| compound | space group | case | theory | remark | result |
|---|---|---|---|---|---|
| CuGaS2 | P3m1 | - | PBEsol | - | N(E) within ~0.2 eV of EF 0.102 states/eV per atom |
| zinc blende gallium bismide | #216 | uniaxial strain ε = +1% along [110] | PBEsol+SOC | - | N(E) within ~0.2 eV of EF 0.124 states/eV per atom; energy relative to the unstrained structure 0.488 meV/atom; σ (uniaxial, tension positive) 0.503 GPa |
| LaRu2Cd2B | P4/mmm | +4.5% biaxial strain in the (001) plane | PBEsol | - | N(E) within ~0.2 eV of EF 0.509 states/eV per atom; energy relative to the unstrained structure 50.42 meV/atom; average in-plane stress (σxx + σyy)/2 (tensile > 0) 9.572 GPa |
| Au3In4Sn2 | #156 | - | TPSS | - | N(E) within ~0.2 eV of EF 0.356 states/eV per atom |
| Ge3C | P-4m2 | - | PBE | doubtful | N(E) within ~0.2 eV of EF 0.106 states/eV per atom |
| EuTl2 | P63/mmc | - | PBEsol | doubtful | N(E) within ~0.2 eV of EF 0.714 states/eV per atom; degree of spin polarisation around EF 71.43 % |
| MoNi | P-6m2 | - | LDA (VWN) | - | N(E) within ~0.2 eV of EF 0.963 states/eV per atom; ⟨vF⟩ 4.454 10⁵ m/s |
| Fe2CoNi | #123 | +1% (100) biaxial strain | PBEsol | - | N(E) within ~0.2 eV of EF 1.198 states/eV per atom; ⟨vF⟩ 2.275 10⁵ m/s; degree of spin polarisation around EF -76.02 %; maximum site-projected spin moment 2.667 μB; energy relative to the unstrained structure 0.073 meV/atom; average in-plane stress (σxx + σyy)/2 (tensile > 0) 0.108 GPa |
| Ni3In2 | #166 | - | PBEsol | - | N(E) within ~0.2 eV of EF 0.513 states/eV per atom |
| orthorhombic Ti3Sn | - | uniaxial [010] strain of +2%, laterally clamped | LDA | - | N(E) within ~0.2 eV of EF 0.933 states/eV per atom; energy relative to the unstrained structure 4.226 meV/atom; σ (uniaxial, tension positive) 3.902 GPa |
| ordered Zr0.25Ti0.75N | #166 | +1.6% (0001) biaxial strain | PBE | - | N(E) within ~0.2 eV of EF 0.404 states/eV per atom |
| Pb2ZrNbO6 | #123 | - | PBE | - | N(E) within ~0.2 eV of EF 0.362 states/eV per atom |
| PtAuIn2Ge2 | #166 | uniaxial strain ε = +1.6% along [11-20] | PBE | - | N(E) within ~0.2 eV of EF 0.399 states/eV per atom; energy relative to the unstrained structure 0.646 meV/atom; σ (uniaxial, tension positive) 0.599 GPa |
| ordered Ta0.5Nb0.5C | #166 | uniaxial strain ε = +3% along [11-20] | PBE | - | N(E) within ~0.2 eV of EF 0.348 states/eV per atom; ⟨vF⟩ 7.269 10⁵ m/s; energy relative to the unstrained structure 15.33 meV/atom; σ (uniaxial, tension positive) 14.21 GPa |
| PdGe (palladium monogermanide) | #216 | - | SCAN | - | N(E) within ~0.2 eV of EF 0.465 states/eV per atom; ⟨vF⟩ 9.157 10⁵ m/s |
| Ta2NbN3 | #187 | - | PBE | - | N(E) within ~0.2 eV of EF 0.052 states/eV per atom |
| ZrAlB4 | #47 | - | LDA | - | N(E) within ~0.2 eV of EF 0.153 states/eV per atom |
| FeCoNi | #156 | - | LDA | - | N(E) within ~0.2 eV of EF 1.295 states/eV per atom; ⟨vF⟩ 2.353 10⁵ m/s; degree of spin polarisation around EF -65.54 %; maximum site-projected spin moment 2.446 μB |
| Pb2CGe | #156 | - | PBE+D3(BJ) | - | N(E) within ~0.2 eV of EF 0.312 states/eV per atom |
| Ti2CN | P-3m1 | - | r2SCAN+rVV10 | - | N(E) within ~0.2 eV of EF 0.372 states/eV per atom; ⟨vF⟩ 4.181 10⁵ m/s |
| PbZnSeTe | #160 | - | LDA | - | N(E) within ~0.2 eV of EF 0.121 states/eV per atom |
| ZrCoH2 | #65 | - | PBEsol | - | N(E) within ~0.2 eV of EF 0.484 states/eV per atom |
| Li3CrS4 | P-43m | - | PBEsol | - | N(E) within ~0.2 eV of EF 0.459 states/eV per atom; degree of spin polarisation around EF 100 %; arithmetic mean of the Voigt and Reuss shear moduli 5.23 GPa; VRH Young's modulus 13.77 GPa; elastic constant C11 31.12 GPa; elastic constant C12 3.08 GPa |
| Au3Se2 | #99 | - | PBE | - | N(E) within ~0.2 eV of EF 0.510 states/eV per atom |
| ZnGeN2 (zinc germanium dinitride) | #46 | - | PBEsol | doubtful | N(E) within ~0.2 eV of EF 0.034 states/eV per atom |
| Sn (elemental tin) | #194 | - | PBEsol | doubtful | N(E) within ~0.2 eV of EF 0.061 states/eV per atom |
| YAg2 | #139 | - | PBEsol | - | N(E) within ~0.2 eV of EF 0.405 states/eV per atom; ⟨vF⟩ 5.738 10⁵ m/s |
| Cu2CoPtAl4 | Cmmm | -2% biaxial strain in the (100) plane | PBEsol | - | N(E) within ~0.2 eV of EF 0.389 states/eV per atom; degree of spin polarisation around EF -9.79 %; maximum site-projected spin moment 0.317 μB; energy relative to the unstrained structure 2.690 meV/atom; average in-plane stress (σxx + σyy)/2 (tensile > 0) -1.426 GPa |
| HfZrWN3 | P3m1 | - | RPBE | - | N(E) within ~0.2 eV of EF 0.462 states/eV per atom |
| TaSi3C2Ge2 | P3m1 | at 12 GPa | GFN1-xTB (tight binding) | - | N(E) within ~0.2 eV of EF 0.486 states/eV per atom |
| CsCl-type RhMn | - | - | PBEsol | - | N(E) within ~0.2 eV of EF 0.803 states/eV per atom; degree of spin polarisation around EF 76.98 %; arithmetic mean of the Voigt and Reuss shear moduli 95.29 GPa; VRH Young's modulus 247.8 GPa; elastic constant C11 293.2 GPa; elastic constant C12 163.8 GPa |
| CuFeSe2 (copper iron diselenide) | #156 | - | PBEsol | - | N(E) within ~0.2 eV of EF 1.044 states/eV per atom; ⟨vF⟩ 1.954 10⁵ m/s; degree of spin polarisation around EF -36.37 %; maximum site-projected spin moment 3.046 μB |